Calculated properties

We ran r²SCAN+SOC on the (110) facet of Sc5ZrRh4 in P4/mmm (6.8 Å film) (remark: doubtful: it includes the strain energy of another functional's geometry) and found that its surface energy γ is 1.64 J m-2. We ran DFT-r2SCAN on the (010) surface of RhPd5 in Cmmm (11.6 Å film) and found that its surface energy γ is 1.71 J m-2. When the (10-10) facet of SnTe in P63/mmc (11.2 Å film) is calculated with DFT-r2SCAN (remark: doubtful: this method may have relaxed the cell to another structure than the given one), the surface energy γ is 0.23 J m-2. When the (11-20) facet of TiMoC in R3m (7.5 Å film) is calculated with DFT-HSE06 (remark: doubtful: it includes the strain energy of another functional's geometry), the surface energy γ is 3.23 J m-2. When the (11-20) facet of ScCuIn in P63/mmc (4.5 Å film) is calculated with r²SCAN+SOC (remark: doubtful: it includes the strain energy of another functional's geometry), the surface energy γ is 1.32 J m-2. When the (10-11) facet of ScVO3 in R-3 (8.5 Å film) is calculated with AM05 (remark: doubtful: it includes the strain energy of another functional's geometry), the surface energy γ is 1.81 J m-2. When the (110) surface of Ti3Nb2Ru5 in P2/m (5.6 Å film) is calculated with PET-OMAD-S (machine-learned potential), the surface energy γ is 2.58 J m-2. When the (10-10) facet of KRhTe2 in P-3m1 (17.7 Å film) is calculated with HSE03+SOC (remark: doubtful: it includes the strain energy of another functional's geometry), the surface energy γ is 0.38 J m-2.